Calculated properties

| compound | symmetry | system | functional | remark | result |
|---|---|---|---|---|---|
| bixbyite In2O3 | Ia-3, no. 206 | cadmium substituting for indium (Cd_In), charge +1, spin 1, on the In site with 6 O at a mean 2.19 Å, about C2 symmetry, nucleus: O with 1 Cd at 2.15 Å and 3 In at 2.18 to 2.21 Å, 2.84 Å from the atom with the most spin, mean of 2 alike | r2SCAN on HSE06 geometries | a lower, rearranged state exists | ¹⁷O NQCC -2.72 MHz; N↑ − N↓ in the atom's Voronoi cell 0.139 electrons |
| monoclinic ZrO2 | - | defect pair of a fluorine interstitial defect and fluorine substituting for oxygen (F_i–F_O), charge +1, spin 1/2, on the O site with 3 Zr at a mean 2.09 Å, about C1 symmetry, nucleus: O with 1 F at 2.09 Å and 3 Zr at 2.16 to 2.29 Å, with the most spin | r2SCAN on HSE06 geometries | - | ¹⁷O NQCC -11.5 MHz; N↑ − N↓ in the atom's Voronoi cell 0.729 electrons |
| MgO | Fm-3m, no. 225 | defect pair of gallium substituting for magnesium and boron substituting for magnesium (Ga_Mg–B_Mg), charge +1, spin 1/2, about Cs symmetry, nucleus: O with 5 Mg at 1.97 to 2.05 Å, 2.76 Å from the atom with the most spin | r2SCAN on HSE06 geometries | this charge is never the stable one | ¹⁷O NQCC 1.51 MHz; N↑ − N↓ in the atom's Voronoi cell 0.040 electrons |
| anatase TiO2 | I41/amd | Co on Ti's site, charge 0, spin 1/2, about C2v symmetry, nucleus: O with 1 Co at 1.92 Å and 2 Ti at 1.92 Å, 1.92 Å from the atom with the most spin | PBEsol on HSE06 geometries | a lower, rearranged state exists; the sign means little, as η is near 1 | ¹⁷O NQCC -3.79 MHz |